DFT results

rev-vdW-DF2 run on SnGeSe2 (Pmc2_1), ultrathin sheet, 1-layer (remark: doubtful) finished: VBM depth below vacuum = 4.88 eV
DFT (PBE) run on AlGaIn2As4(010) slab (Cm), 4.2 Å thick layer finished: VBM depth below vacuum = 5.25 eV
DFT (PBE) run on tetragonal zirconium dioxide(100) slab, 16.3 Å thick layer finished: VBM depth below vacuum = 5.67 eV
r2SCAN+rVV10 run on Sn2S3Se (Pm), ultrathin sheet, layer count 2 (remark: doubtful) finished: VBM depth below vacuum = 6.45 eV
DFT (PBE) run on Sn2CGe(11-20) slab (P3m1), 7.9 Å thick layer finished: VBM depth below vacuum = 4.45 eV
PBE+D3(BJ) run on GaInSeTe (P3m1), ultrathin sheet, 1-layer (remark: doubtful) finished: VBM depth below vacuum = 5.87 eV
DFT (PBE) run on HfSnO4 (Cmmm), (100) surface, 6.8 Å film finished: VBM depth below vacuum = 7.63 eV
PBE+D3(BJ) run on AlPO4 (aluminium phosphate) (P2_1), (001) surface plane, 9.0 Å thick layer finished: VBM depth below vacuum = 7.82 eV
PBE0@PBE run on Cd2MgO3(10-10) slab (P-3m1), 5.6 Å thick layer finished: VBM depth below vacuum = 7.13 eV
DFT (PBEsol) run on Na3In2CoO6 (C2/m), (010) surface, 4.7 Å film finished: VBM depth below vacuum = 3.46 eV
PBE+D3 run on ZnCdMg2O4(010) slab (Amm2), 16.0 Å thick layer finished: VBM depth below vacuum = 5.60 eV
DFT (PBE) run on WMoS4, neutral vacancy on the S sublattice (next to 1 Mo and 2 W) in a sheet, 36 atoms/cell finished: VBM depth below vacuum = 5.79 eV